Ba6SrZr(BO3)6 (#148) was studied in r2SCAN with HSE06 band edges, where its p-type pinning energy E_pin(p) − E_VBM equals 1.36 eV and its n-type doping limit (E_CBM − E_F) equals 1.38 eV. Within r2SCAN+rVV10 with HSE06 band edges, ordered Hg0.5Cd0.5Te (#31) is found to have a p-type pinning energy E_pin(p) − E_VBM of -0.43 eV and an n-type doping limit (E_CBM − E_F) of -0.34 eV.